Compound	Case	Functional	Remark	Result
an extra Mo atom in densified amorphous SiO2	charge +1, mean over cells	DD-PBE0 on r2SCAN geometries	not checked against measurements; the glass is a bond-switching model; an electronic state is unsure	diffusion barrier for 10 Å of travel starting at the global-minimum site 1.18 eV
amorphous-phase La₂O₃	reaction La-O + H2O → La-OH + H-O of one molecule with one La-O bond, one typical reaction site, bond length 2.34 Å, first shell of the attacked La: 7 O, of the leaving O: 4 La at 96°, 102° and 102° to the bond	PBE0-D3(BJ) on r2SCAN+rVV10 geometries	a learned potential made the glass; the attacked bond doesn't fully break; the search may have missed a lower form	calculated supercell band gap at Γ in the product state 5.71 eV
splitting of Ru(C₂H₅)Cl₃* into RuCl₃* + C₂H₅* on the mixed aluminum/ruthenium-terminated RuAl(110) surface	-	RPBE//rev-vdW-DF2	this method puts whole depositions too far uphill	ΔE_rxn (species adsorbed separately) 0.52 eV
Ga₂O₃ with an amorphous structure	O atom (bonded to 3 Ga; 2.77 Å from the defect) at interstitial H (charge -1; as a hydroxyl; nearest metals Ga at 2.4 Å, Ga at 2.6 Å, Ga at 3.0 Å, Ga at 3.4 Å and Ga at 3.4 Å)	HSE06 on r2SCAN geometries	such values missed their lab check; a learned potential made the glass; metals trap two of the electrons; includes a lasting rearrangement of the glass	¹⁷O quadrupolar coupling constant C_Q 5.13 MHz